Compound & Space group & System & Method & Remark & Formation enthalpy [eV] \\
\hline
NiCu$_4$ & #139 & neutral copper monovacancy (V$_\text{Cu}$) (next to 8 Cu and 4 Ni), 25-atom supercell, Ni-rich conditions & DFT-PBEsol & - & 1.54 \\
Y8Ge5Sn & I-4 & neutral Sn-on-Ge antisite (site 1 of 2), 28-atom cell, from the pure elements & DFT-HSE06 & doubtful: it includes the strain energy of another functional's geometry & 0.42 \\
Tl$_2$ZnI$_4$ & #4 & neutral iodine monovacancy (V$_\text{I}$) (site 2 of 4), 28-atom cell, chemical potentials of the pure elements & DFT-r2SCAN & - & 3.39 \\
BeCdSSe & P3m1 & neutral Be-on-Cd antisite, 36-atom cell, from the pure elements & PET-OMat-S (machine-learned potential) & - & -0.84 \\
Ba$_3$Ga$_2$Si$_2$ & #71 & neutral silicon monovacancy (V$_\text{Si}$), 35-atom cell, chemical potentials of the pure elements & DFT-PBEsol & - & 1.78 \\
AgBiW$_2$O$_8$ & #82 & neutral hydrogen interstitial (H$_\text{i}$), 24-atom cell, chemical potentials of the pure elements & DFT-r2SCAN & - & 1.25 \\
TiNb$_4$TaC$_6$ & #1 & neutral carbon monovacancy (V$_\text{C}$) (next to 5 Nb and 1 Ta), 36-atom cell, chemical potentials of the pure elements & DFT-r2SCAN & - & 0.29 \\
SrAuF$_4$ & #140 & neutral gold antisite on the strontium site (Au$_\text{Sr}$), 24-atom cell, chemical potentials of the pure elements & DFT-r2SCAN & - & 9.98 \\
HfV6P4 & P-6m2 & neutral V vacancy (11-fold site), 33-atom cell, from the pure elements & DFT-PBEsol & - & 2.72 \\
FeGa$_4$ & #229 & neutral iron antisite on the gallium site (Fe$_\text{Ga}$), 25-atom supercell, Fe-rich conditions & MS-B86bl & doubtful: it includes the strain energy of another functional's geometry & 0.11 \\
Rh$_3$Ni$_3$Cu$_2$Al$_8$ & #123 & neutral nickel antisite on the copper site (Ni$_\text{Cu}$), 32-atom cell, chemical potentials of the pure elements & DFT-r2SCAN & - & -0.83 \\
CaMgCu$_2$P$_2$ & #164 & neutral interstitial calcium (Ca$_\text{i}$), 24-atom cell, chemical potentials of the pure elements & DFT (LDA) & doubtful: it includes the strain energy of another functional's geometry & 1.20 \\
Rb$_2$TeO$_4$ & #139 & neutral hydrogen interstitial (H$_\text{i}$), 35-atom cell, chemical potentials of the pure elements & r²SCAN+D3(BJ) & - & 0.24 \\
TiMo$_2$Se$_6$ & #156 & neutral selenium monovacancy (V$_\text{Se}$) (site 3 of 6), 36-atom cell, chemical potentials of the pure elements & DFT-HSE06 & doubtful: it includes the strain energy of another functional's geometry & 3.37 \\
ZrPtPdIn & #216 & neutral zirconium antisite on the platinum site (Zr$_\text{Pt}$), 32-atom cell, chemical potentials of the pure elements & r²SCAN+SOC & doubtful: it includes the strain energy of another functional's geometry & 2.38 \\
La3Rh2C2N3 & I4/mmm & neutral La vacancy (6-fold site), 50-atom cell, from the pure elements & r²SCAN+SOC & doubtful: it includes the strain energy of another functional's geometry & 3.74 \\
HfTaB$_4$ & #191 & neutral hafnium antisite on the tantalum site (Hf$_\text{Ta}$), 54-atom cell, chemical potentials of the pure elements & DFT-PBEsol & - & -1.12 \\
SnGe & P-6m2 & neutral Cu interstitial, 36-atom cell, Ge-rich & DFT (LDA) & doubtful: it includes the strain energy of another functional's geometry & 1.09 \\
CuNi$_5$Te$_8$ & #119 & neutral nitrogen interstitial (N$_\text{i}$), 28-atom cell, chemical potentials of the pure elements & DFT (LDA) & doubtful: it includes the strain energy of another functional's geometry & 2.21 \\
HfNbN$_2$ & #187 & neutral nitrogen monovacancy (V$_\text{N}$) (next to 3 Hf and 3 Nb), 48-atom cell, chemical potentials of the pure elements & SevenNet-l3i5 (machine-learned potential) & - & 2.81 \\
NiNb$_2$S$_6$ & #12 & neutral interstitial sulfur (S$_\text{i}$), 27-atom cell, chemical potentials of the pure elements & MACE-MPA-0 (machine-learned potential) & doubtful: it includes the strain energy of another functional's geometry & 0.60 \\
LaRhAl11 & P-1 & neutral Al vacancy (next to 8 Al and 2 Rh), 26-atom cell, from the pure elements & vdW-DF-cx & doubtful: it includes the strain energy of another functional's geometry & 0.34 \\
BaN$_3$Cl & #11 & neutral argon interstitial (Ar$_\text{i}$), 30-atom cell, chemical potentials of the pure elements & DFT-PBEsol & - & 2.02 \\
PtSeTe & #164 & neutral selenium antisite on the platinum site (Se$_\text{Pt}$) (next to 3 Se and 3 Te), 36-atom cell, chemical potentials of the pure elements & PET-OMat-S (machine-learned potential) & doubtful: it includes the strain energy of another functional's geometry & 1.92 \\